Computed values

amorphous In-Ga-Zn oxide (In:Ga:Zn = 3:1:1), O atom (bonded to 3 In and 1 Zn; 3.40 Å from the defect) at an O vacancy holding one H (charge -1; as H on metal; the missing O was bonded to 2 In and 2 Zn; nearest metals Ga at 1.6 Å, In at 1.6 Å, Zn at 2.1 Å, Ga at 3.2 Å and Zn at 3.4 Å) by LAK on r²SCAN geometries (remark: such values missed their lab check; a learned potential made the glass; it may ionize in a larger cell; metals trap two of the electrons, and in HSE06 such forms are almost never as stable as charge +1) → ¹⁷O QCC (C_Q) -1.67 MHz
amorphous In-Ga-Zn-O (In:Ga:Zn = 4:1:1), O atom (neighbours In at 2.06 Å (which has 4 O), Ga at 2.14 Å (5 O), In at 2.19 Å (5 O), Zn at 2.28 Å (5 O); 2.59 Å from the defect) at an O vacancy (charge +2; the missing O was bonded to 3 In and 1 Ga; nearest metals In at 2.2 Å, In at 2.4 Å, Ga at 2.6 Å, In at 2.8 Å and In at 3.8 Å) by r²SCAN (remark: not checked against measurements; a learned potential made the glass; without the cell's charged background, about 0.2 eV higher per unit of positive charge; with the core hole its sign may differ) → initial-state chemical shift of the O 1s binding energy from its mean in the defect-free film 0.96 eV, initial-state O 1s core-level binding energy shift relative to the same atom in the defect-free structure 0.79 eV
Ru-for-Mo substitution in a freestanding 2H-phase MoTe2 monolayer by r²SCAN+rVV10 (remark: a lower bound, as the guest's own compounds aren't counted; not checked against measurements) → neutral defect formation energy under Mo-rich conditions, with μ_Ru referenced to hcp Ru 1.16 eV, neutral defect formation energy under Te-rich conditions, with μ_Ru referenced to hcp Ru 0.49 eV
NbSi2 (space group P6222), H at an interstitial site by r²SCAN → relaxation volume V_rel calculated with a supercell of 243 lattice sites 2.4 Å^3, shortest defect–Si distance 1.86 Å, net atomic charge of the H defect atom from Bader analysis -0.60 e
F-43m 3C-SiC with 1.56% Te occupancy of the C site (7.6×10²⁰ cm⁻³), periodic dopants in the neutral charge state, lattice vectors of the r2SCAN-relaxed undoped host, spin-orbit effects omitted by TASK on r²SCAN geometries (remark: the same calculation in HSE06 missed its lab check) → theoretical band gap change of the undoped host at the same electron concentration in a jellium background -0.045 eV, electron optical effective mass (undoped host, same electron concentration, jellium background) 0.346 m_0, bare plasma frequency ωp of the dopant-free host with equally many electrons in jellium 2.45 eV
extra H atom at an interstitial site in an amorphous HfO2 stack between TiN(001) electrodes, O-enriched by 5.2 per nm², 9.9 Å from the electrode's outer plane at interface 1, in the amorphous HfO2, 8.6×10¹³ per cm² by LAK (remark: one site in one model; includes a wider rearrangement of the stack; only one void was searched; not checked against measurements) → formation energy with EF at the electrode Fermi level, relative to H2 molecules -0.42 eV
rutile SnO2 (space group P42/mnm), Ga on the Sn site, charge 0, spin 1/2, about C2v symmetry, nucleus: Sn with 6 O at 2.02 to 2.19 Å, 2.19 Å from the atom with the most spin, mean of 2 alike by DD-PBE0 on HSE06 geometries → spin-up minus spin-down electron count in the atom's Voronoi cell -0.006 electrons
BF3 adsorbate on a clean NiAl(110) substrate, associative (non-dissociative) adsorption at 1.08 nm⁻² by vdW-DF2 (remark: the same calculation in r2SCAN+rVV10 missed its lab check) → E_ads (negative for stable adsorption) 0.11 eV
S substituting for Co at the coincidence interface of Si-terminated CoSi2(111) with bcc Ta(110), interfacial solute density of one atom per 1.22 nm², 5:8 surface cells in coincidence at 24.7°, tantalum layer strained by 0.5% and -1.5% by r²SCAN (remark: not checked against measurements; an idealized interface, with no sites tried inside the Ta; the solute relaxes over 1 Å off that site) → solute binding energy at the most stable site relative to a substitutional site in bulk CoSi2, negative if bound -0.29 eV
LaNiIn (space group P-62m), r2SCAN-optimized geometry by GGA-PBEsol → Sharvin conductance per unit area through the (0001) plane 0.562 ×10¹⁵ S/m², Sharvin conductance per unit area through the (10-10) plane 0.368 ×10¹⁵ S/m², Sharvin conductance per unit area through the (11-20) plane 0.369 ×10¹⁵ S/m², Sharvin conductance per unit area through the (10-11) plane 0.529 ×10¹⁵ S/m²
the reaction CHCC* → CH* + C2* on Si-terminated C49-TiSi2(021) (axes a < c < b) by rev-vdW-DF2 → carbon–carbon distance in the transition structure (bond being broken) 2.12 Å, imaginary frequency of the transition state (magnitude, rigid slab) 337 cm-1, net Bader charge of the adsorbate at the transition state -3.16 e, ΔE_ZPE‡ for the forward reaction -0.09 eV
amorphous SiO2 film surface with an areal OH density of 4.1/nm², reaction O-[C3H9Si]* + AlEt3 → O-AlEt2* + [C3H9Si]Et (AlEt3 = triethylaluminium) at a full inhibitor layer of (dimethylamino)trimethylsilane (bound by SiMe3(NMe2) + H* → SiC3H9* + C2H7N; 2.8 per nm²), less one molecule per cell,, A = 1.45 nm², P = 10 Pa by transition-state theory on HSE06-D3(BJ)//r²SCAN+rVV10 (remark: not checked against measurements; one patch of a glass that a learned potential made; the slab has a lower form; with estimated vibrations) → log10 of the net rate per site in s⁻¹ at 150 °C, ignoring competing reactions -18.9, log10 of the net rate per site in s⁻¹ at 250 °C, ignoring competing reactions -15.7, log10 of the net rate per site in s⁻¹ at 350 °C, ignoring competing reactions -13.5
bare W(110) surface, reaction [C5H7O2]* + WCl5 → Cl* + [C5H7O2]WCl4* at a full inhibitor layer of acetylacetone (enol) (bound by Hacac → C5H7O2* + ½ H2; 2.7 per nm²), 1.48 nm² supercell by r²SCAN+rVV10 (remark: not checked against measurements; from a constrained structure, not a true saddle; the adsorbed precursor is ionized, so this holds only at about one per cell; the top may be a constrained point on the way into the layer) → activation barrier relative to the adsorbed state 0.89 eV
gas-phase reaction B(OtBu)3 + NH3 → B(NH2)(OtBu)2 + tBuOH by PBE0-D3(BJ) (remark: not checked against measurements; the barrier from the reactants' complex may be much higher) → ΔH^‡ at 298 K for one step, referenced to isolated reactants 104.0 kJ/mol, activation entropy at 298 K and 1 bar for a single step, relative to separated reactants -158 J/(mol K)
clean Cu2O(111), reaction Cu* + Hhfac(g) → Cu vacancy holding 1 H + Cu(hfac)(g) at a top Cu atom (originally bonded to 1 O), 1.24 nm² surface cell by HSE06-D3(BJ)//r²SCAN+rVV10 (remark: r2SCAN+rVV10 missed its lab check on which materials etch; its electronic state is in doubt) → total reaction energy per atom removed 2.38 eV
breaking of the In-P bond in a cluster model of InP, InCl2(H2O)-PH2, on reaction with HCl in the aqueous phase, via initial addition of the incoming ligand to the metal, 1 M etchant as a preformed complex, 3 added explicit waters by ωB97M-V/C-PCM//B3LYP-D4 (remark: this method missed its lab check; the metal has fewer neighbors than in many solids, so may react far more easily than its film; the metal may hold too few waters; ωB97M-V's barriers on metals are below measured ones) → Δ‡G at 25 °C (greatest increase from the reactants or any preceding local minimum) 45.3 kJ/mol, base-10 logarithm of the per-bond Eyring rate in s⁻¹ at 25 °C and a pre-associated etchant concentration of 1 mol L⁻¹ 4.9
amorphous In-Ga-Zn oxide (In:Ga:Zn = 5:1:3), metal with a share of the trapped electrons at interstitial H (charge -1; with two electrons trapped on metals) by r²SCAN ΔSCF (remark: not checked against measurements; a learned potential made the glass; most sites may ionize in a larger cell; some sites aren't minima in HSE06; most sites include a lasting rearrangement of the glass; most sites are probably less stable than at charge +1) → 1-standard-deviation spread of the In 3d XPS chemical shift over the 21 sites at which that atom is indium 0.23 eV
AlN (space group P63mc), Fe_Al at the (0001) I2 stacking fault, q = 0 by r²SCAN → m_Fe at the fault-plane nearest site 3.86 μB, μ(Fe) far from the fault 3.89 μB
IrAl (space group Pm-3m), freestanding 0.64 nm (110) film, slab of 3 atomic layers, ordered Cl adlayer (7.9 atoms/nm²) on the top surface, 300 K, transport along [1-10] by PBEsol on rescaled r²SCAN geometries (remark: not checked against measurements; the adsorbed atoms are so close that they probably repel and overlap) → conductance per unit width in the ballistic limit 3.42 G₀/nm, Sharvin conductance per unit cross section GSh/A 0.418 ×10¹⁵ S/m², ratio of ballistic conductance per cross-sectional area to that of the bulk 1.30, electrical conductivity normalized to the bulk value for the same constant relaxation time 0.551, ballistic conductance normalized to the clean-film value in the same crystallographic direction 0.483
the gas-phase dissociation OsF6⁺ → OsF5 + F⁺ by ωB97M-V//ωB97X-D3(BJ) (remark: not checked against measurements) → ΔE of dissociation at 0 K 8.18 eV
amorphous Al2O3 film surface with an areal OH density of 7.2/nm², WF6 adsorbed, 1.11 nm² supercell by r²SCAN+rVV10 (remark: includes a surface proton's move; one patch of a glass that a learned potential made; the slab has a lower form) → Δμ per cell on adsorption (positive for positive end outward) -0.67 e Å, ΔZPE for adsorption 0.11 eV, adsorption entropy ΔS_ads at 250 °C and 1 bar, harmonic approximation -204 J/(mol K)
low-density a-InGaZnO4 (ρ = 4.75 g/cm³), O atom (bonded to 1 In, 1 Ga and 1 Zn at 1.86 to 2.13 Å), melt-quench model no. 5, without defects by r²SCAN (remark: such values missed their lab check; a learned potential made the glass) → ¹⁷O QCC (C_Q) 5.26 MHz, EFG asymmetry parameter η 0.48
MgO (space group Fm-3m), interstitial H, charge 0, spin 1/2, about Td symmetry, nucleus: O with 1 H at 1.93 Å and 6 Mg at 2.06 to 2.19 Å, 1.93 Å from the atom with the most spin, mean of 4 alike by PBEsol on HSE06 geometries (remark: this charge is never the stable one) → isotropic hyperfine parameter a for ¹⁷O -81.6 MHz, ¹⁷O axial hyperfine parameter b with A∥ = a + 2b -18.3 MHz, ¹⁷O quadrupole coupling constant -0.44 MHz, spin-up minus spin-down electron count in the atom's Voronoi cell 0.115 electrons
CH2C(O)CC(CH)O* → CH2C(O)CC(C)O* + H* on Mo(110) by rev-vdW-DF2 → length of the breaking C-H bond in the transition state 1.52 Å, imaginary frequency of the transition state (magnitude, rigid slab) 1083 cm-1, net Bader charge of the adsorbate at the transition state -2.73 e, ΔE_ZPE‡ for the forward reaction -0.09 eV
amorphous Ga2O3 (a-Ga2O3), Ga atom (bonded to 4 O; 2.68 Å from the defect) at interstitial H (charge -1; as H on metal; nearest metals Ga at 1.5 Å, Ga at 2.7 Å, Ga at 2.9 Å, Ga at 3.1 Å and Ga at 3.4 Å) by HSE06 on r²SCAN geometries (remark: such values missed their lab check; a learned potential made the glass; usually not the lowest form at this charge) → ⁷¹Ga C_Q 23.2 MHz
La–Al co-doped polar o-phase HfO2 (Pca2_1) with La on 3.12% and Al on 3.12% of cation sites, compensated by vacancies on 1.56% of O sites, unstressed, a single quasi-random Hf30LaAlO63 supercell, uniform P reversal in which polar and spacer layers trade places by r²SCAN+rVV10 (remark: not checked against measurements) → end-point energy difference of the switching path (final minus initial) at fixed dopant arrangement 20.2 meV per formula unit, spontaneous polarization Ps (half the switched charge along c) 48.2 μC/cm²
the reaction CH2NCH2* → CH2NCH* + H* on Mo/Si-terminated tetragonal MoSi2(110) by optB88-vdW//rev-vdW-DF2 (remark: the same calculation in rev-vdW-DF2 missed its lab check) → transition-state energy relative to the adsorbed reactant 0.57 eV
SnO2 (tetragonal, P42/mnm) with 3.12% Ta occupancy of the Sn site (8.6×10²⁰ cm⁻³), periodic dopants in the neutral charge state, lattice vectors of the r2SCAN-relaxed undoped host, spin-orbit effects omitted by HSE06 on r²SCAN geometries (remark: not checked against measurements) → doped-to-undoped band velocity ratio at the Fermi surface, corrected for supercell band folding 0.99, Fermi-surface spectral weight of the unfolded band 97 %, tantalum admixture in the band at the Fermi energy 0.4 %, wavefunction weight of the undoped band on the replaced atom at kF 1.8 %
electron-induced dipolar dissociation (DD) of an isolated RuI molecule into Ru⁺ and I⁻ by B2GP-PLYP-D3(BJ)//ωB97X-D3(BJ) (remark: not checked against measurements; includes a large, rough spin-orbit shift; an atom's spin-orbit lowering may be too small) → minimum energy thermochemically required for the reaction at 0 K 6.85 eV
H2O2-mediated oxidation of the silicon model compound Si(SiH3)(OH)2–H at the Si–H bond in aqueous solution, 3 additional explicit water molecules, 1 M etchant, stepwise oxidation by PBE0-D3(BJ)/SMD//B3LYP-D4 (remark: this method missed its lab check; in ωB97M-V/SMD it lies below a neighboring minimum, so is no barrier from that side) → G(TS1) − G(separated reactants) for Si–O bond formation with H transfer at 25 °C 60.9 kJ/mol
non-crystalline AlF3, ligand transfer F* + HCl → Cl* + HF, which hands Cl to a top Al atom (originally bonded to 5 F), 1.39 nm² surface cell by r²SCAN+rVV10 (remark: one site of one small amorphous model) → chlorine-aluminum distance in the transition-state geometry, for the bond that forms 2.42 Å, hydrogen-fluorine distance in the transition-state geometry, for the bond that forms 1.21 Å, H-Cl separation at the saddle point (bond broken in the reaction) 1.50 Å, F-Al separation at the saddle point (bond broken in the reaction) 1.80 Å, lower bound on the imaginary frequency of the first-order saddle point 311 cm-1
amorphous gallium zinc oxide with an atomic Ga:Zn ratio of 1:2, Zn atom (neighbours O at 1.94, 1.94, 1.99 and 2.14 Å; nearest metal Ga at 2.80 Å; 3.04 Å from the defect) at an O vacancy holding one H (charge 0; as H on metal; the missing O was bonded to 1 Ga and 2 Zn; nearest metals Ga at 1.8 Å, Zn at 1.9 Å, Zn at 2.1 Å, Zn at 3.0 Å and Ga at 3.4 Å) by HSE06 on r²SCAN geometries (remark: not checked against measurements; a learned potential made the glass; the isotropic part lacks core polarization; this form is never the stable one in HSE06) → Fermi contact term a_iso for ⁶⁷Zn 8.6 MHz, ⁶⁷Zn hyperfine principal value (smallest in magnitude) 7.8 MHz, intermediate-magnitude ⁶⁷Zn A-tensor principal component 8.0 MHz, largest-magnitude principal value of the ⁶⁷Zn hyperfine tensor 10.1 MHz